Calculated properties

Within r²SCAN+rVV10, AgAlSiSe4 (I-4) is found to have a bulk modulus B0 of 39 GPa.